We ran DD-r2SCAN on Pt<sub>Si</sub>–Se<sub>Si</sub> in diamond cubic silicon (Fd-3m) (minimum-energy configuration at every charge state) and found that its relaxation volume (charge +1, Fermi level at the valence band top) is 2.6 Å³, its relaxation volume (charge +1, Fermi level at the conduction band bottom) is -0.1 Å³, its slope of the formation energy with tensile biaxial strain in the (001) plane (charge +1, Fermi level at the valence band top, minimum over orientations) is -69 meV/%, its slope of the formation energy with tensile biaxial strain in the (001) plane (charge +1, Fermi level at the valence band top, maximum over orientations) is 4 meV/%, its slope of the formation energy with tensile strain under uniaxial stress along [110] (charge +1, Fermi level at the valence band top, minimum over orientations) is -58 meV/% and its slope of the formation energy with tensile strain under uniaxial stress along [110] (charge +1, Fermi level at the valence band top, maximum over orientations) is 62 meV/%.

We ran DFT-r2SCAN on Cu on Ga's site next to Si on As's site in zinc-blende GaAs (F-43m) (in its lowest form at each charge) (remark: the pair may not be bound) and found that its relaxation volume (charge -2, Fermi level at the valence band top) is -5.6 Å³, its relaxation volume (charge -2, Fermi level at the conduction band bottom) is -41.1 Å³, its slope of the formation energy with tensile biaxial strain in the (001) plane (charge -2, Fermi level at the valence band top) is 29 meV/%, its slope of the formation energy with tensile strain under uniaxial stress along [110] (charge -2, Fermi level at the valence band top, minimum over orientations) is -9 meV/% and its slope of the formation energy with tensile strain under uniaxial stress along [110] (charge -2, Fermi level at the valence band top, maximum over orientations) is 37 meV/%.

When Ca<sub>Hf</sub>–W<sub>Hf</sub> in monoclinic hafnium oxide (P2<sub>1</sub>/c) (minimum-energy configuration at every charge state) is calculated with DD-r2SCAN (remark: not checked against measurements), the relaxation volume (charge -1, Fermi level at the valence band top) is 3.4 Å³ and the relaxation volume (charge -1, Fermi level at the conduction band bottom) is 2.2 Å³.

When N<sub>O</sub>–Si<sub>Hf</sub> in hafnium silicate (I4<sub>1</sub>/amd) (minimum-energy configuration at every charge state) is calculated with DFT-HSE06 (remark: not checked against measurements), the relaxation volume (charge -1, Fermi level at the valence band top) is -4.4 Å³, the relaxation volume (charge -1, Fermi level at the conduction band bottom) is -8.4 Å³, the slope of the formation energy with tensile biaxial strain in the (001) plane (charge -1, Fermi level at the valence band top) is 241 meV/%, the slope of the formation energy with tensile strain under uniaxial stress along [100] (charge -1, Fermi level at the valence band top, minimum over orientations) is 60 meV/% and the slope of the formation energy with tensile strain under uniaxial stress along [100] (charge -1, Fermi level at the valence band top, maximum over orientations) is 169 meV/%.

When the point defect Cr<sub>i</sub> in cubic gallium phosphide (lowest-energy structure on the migration pathway) is calculated with DFT-r2SCAN (remark: not checked against measurements), the relaxation volume (charge +1, Fermi level at the valence band top) is 12.4 Å³ and the relaxation volume (charge +1, Fermi level at the conduction band bottom) is 9.3 Å³.

When Cl on O's site next to Mg on Al's site in alpha-Al2O3 (R-3c) (in its lowest form at each charge) is calculated with DD-r2SCAN (remark: not checked against measurements), the relaxation volume (charge 0) is 14.9 Å³, the slope of the formation energy with tensile biaxial strain in the (001) plane (charge 0) is -414 meV/%, the slope of the formation energy with tensile strain under uniaxial stress along [100] (charge 0, minimum over orientations) is -160 meV/% and the slope of the formation energy with tensile strain under uniaxial stress along [100] (charge 0, maximum over orientations) is -129 meV/%.

When Be<sub>Si</sub>–Mg<sub>Si</sub> in 4H-silicon carbide (P6<sub>3</sub>mc) (minimum-energy configuration at every charge state) is calculated with DFT-HSE06 (remark: the spin is unsure; not checked against measurements), the relaxation volume (charge -1, Fermi level at the valence band top) is 5.6 Å³, the relaxation volume (charge -1, Fermi level at the conduction band bottom) is 5.2 Å³, the slope of the formation energy with tensile biaxial strain in the (001) plane (charge -1, Fermi level at the valence band top) is -23 meV/%, the slope of the formation energy with tensile strain under uniaxial stress along [100] (charge -1, Fermi level at the valence band top, minimum over orientations) is -72 meV/% and the slope of the formation energy with tensile strain under uniaxial stress along [100] (charge -1, Fermi level at the valence band top, maximum over orientations) is 74 meV/%.

When Al<sub>Zr</sub>–Cl<sub>O</sub> in baddeleyite (zirconia) (minimum-energy configuration at every charge state) is calculated with DFT-r2SCAN (remark: not checked against measurements), the relaxation volume (charge 0) is 5.8 Å³, the slope of the formation energy with tensile biaxial strain in the (001) plane (charge 0) is 35 meV/% and the slope of the formation energy with tensile strain under uniaxial stress along [100] (charge 0) is -26 meV/%.

When O<sub>N</sub>–Sc<sub>Al</sub> in wurtzite aluminum nitride (P6<sub>3</sub>mc) (minimum-energy configuration at every charge state) is calculated with DFT-HSE06 (remark: not checked against measurements), the relaxation volume (charge 0) is 7.6 Å³, the slope of the formation energy with tensile biaxial strain in the (001) plane (charge 0) is -172 meV/%, the slope of the formation energy with tensile strain under uniaxial stress along [100] (charge 0, minimum over orientations) is -68 meV/% and the slope of the formation energy with tensile strain under uniaxial stress along [100] (charge 0, maximum over orientations) is -53 meV/%.

When C on Si's site next to Ge on Si's site in alpha-quartz SiO2 (P3221) (in its lowest form at each charge) is calculated with DD-r2SCAN (remark: not checked against measurements), the relaxation volume (charge +1, Fermi level at the valence band top) is -13.8 Å³ and the relaxation volume (charge +1, Fermi level at the conduction band bottom) is 6.8 Å³.